Calculated properties

Within DFT-r2SCAN, Al6MoWCo4 (space group I4/mmm) (on the lattice of Ti6MoWCo4) is found to have a density of states within about 0.4 eV of the Fermi level of 0.551 states/eV per atom, a spin polarisation near the Fermi level of -2.36 % and a largest spin moment on one atom of 0.815 μB.
AlGaInN3 (space group Cm) was studied in DFT (LDA), where its volume equals 12 Å³/atom.
Bi2Rb (space group Fd-3m) was studied in DFT-r2SCAN, where its volume equals 37 Å³/atom.
TaZr2 (space group Cmmm) was studied in HISS+SOC, where its calculated band gap equals 0.0 eV.
InAuNiPd (space group Pmmm) (ε_biax = -3% in the (001) plane) was studied in DFT-r2SCAN, where its lowest optical phonon at the zone centre (negative if imaginary) equals 85.89 cm⁻¹.
ordered TiPtGe0.5Si0.5 (space group P-4m2) (ε_biax = -1.2% in the (001) plane) was studied in DFT-PBEsol, where its calculated band gap equals 0.8 eV.
Ti2WTa2C5 (space group P3m1) was studied in PET-OMat-S (machine-learned potential), where its lowest optical phonon at the zone centre (negative if imaginary) equals 51.04 cm⁻¹.
Within DFT-HSE06, Al2Pt3Mo (space group P4/mmm) is found to have a volume of 14 Å³/atom.
Within DFT (LDA), GaInS3 (space group Cmc21) (remark: doubtful: it includes the strain energy of another functional's geometry) is found to have a formation energy of -0.7 eV/atom.
CdAgNaGeSe4 (space group I-4) was studied in DFT-HSE06, where its calculated band gap equals 1.8 eV.
AlB2N3 (space group P3m1) (ε_biax = +2% in the (11-20) plane) was studied in DFT-PBEsol, where its lowest optical phonon at the zone centre (negative if imaginary) equals 235.1 cm⁻¹, its mean lattice thermal conductivity at 300 K equals 85.94 W/(m K), its lattice thermal conductivity across the c axis at 300 K equals 96.94 W/(m K), its lattice thermal conductivity along the c axis at 300 K equals 63.95 W/(m K) and its mean lattice thermal conductivity at 300 K with a single isotope of each element equals 90.78 W/(m K).
Within DFT-PBEsol, LiMgH3 (space group R3c) (+1.5% shear strain between [11-20] and [1-100]) is found to have an energy relative to the unstrained cell of 0.210 meV/atom and a shear stress of 0.485 GPa.
Within PET-OMat-S (machine-learned potential), CsAsN2 (space group Fd-3m) is found to have a shear modulus (Hill average) of 58.78 GPa, a Young's modulus (Hill average) of 144.0 GPa, an elastic constant C11 of 131.8 GPa, an elastic constant C12 of 65.10 GPa, an elastic constant C44 of 85.92 GPa and a Poisson's ratio (Hill average) of 0.225.
cubic AlP was studied in DFT-PBEsol, where its volume equals 21 Å³/atom.
ordered CsZnAs0.5P0.5 (space group C2/m) was studied in DFT-r2SCAN, where its volume equals 30 Å³/atom.
Within DFT-PBEsol, RbAgSe (space group P63/mmc) is found to have a lowest optical phonon at the zone centre (negative if imaginary) of 41.71 cm⁻¹.